* rhombohedral Co1 Ni1 Pt2 Si2 in R3m: HSE06 heat of formation -0.5 eV atom⁻¹
* Sn5SSe3Te in R3m: PBEsol heat of formation -0.4 eV atom⁻¹
* spinel dimagnesium silicate, -3.6% equibiaxial strain in (001), other strain components zero: r2SCAN strain energy 38.68 meV/atom, direction-averaged in-plane stress σ<sub>ip</sub> (positive for tension) -20.09 GPa
* cubic Ir1 Sc2 Zn1 in Fm-3m: PBEsol volume 17 Å3/atom
* orthorhombic Al2 As3 Ga2 Sb1 in Cmm2: r2SCAN heat of formation -0.4 eV atom⁻¹
* monoclinic S3 Sb6 Se2 Te4 in Cm, at 3 GPa: rVV10 (remark: without LO-TO splitting) maximum zone-center phonon frequency (no LO-TO splitting) 238 1/cm
* NaYSe2 in R-3m: PBEsol (remark: without LO-TO splitting) maximum zone-center phonon frequency (no LO-TO splitting) 218 1/cm
* CrCo5 in Cmmm: AM05 (remark: doubtful: it includes the strain energy of another functional's geometry) heat of formation 0.0 eV atom⁻¹
* WAlSe4 in Cmmm: r2SCAN heat of formation -0.4 eV atom⁻¹
* Cu2ZrSe3 in C2/m: r2SCAN+D3(BJ) volume 21 Å3/atom
* rhombohedral Ga1 In4 P2 Sb3 in R3m, biaxially strained by -1% in the (0001) plane: HSE06 volume 29 Å3/atom
* monoclinic Al1 Cr2 N3 Y6 in C2/m: AM05 (remark: not the ground state; doubtful: it includes the strain energy of another functional's geometry) heat of formation -0.7 eV atom⁻¹
* TaRuAs in F-43m: MS-B86bl calculated energy gap 0.5 eV
* monoclinic Cd3 S2 Se1 in C2: PET-OMat-S+D3(BJ) (machine-learned potential) ω<sub>max</sub>(Γ) of the simulation cell 293.6 1/cm
* RuNiMgGa in F-43m, on the lattice of RuNiZnGa: rVV10 (remark: without LO-TO splitting) maximum zone-center phonon frequency (no LO-TO splitting) 338 1/cm
* rhombohedral Cd1 S4 Se1 Zn4 in R3m: vdW-DF3-opt2 calculated minimum vertical band gap 0.613 eV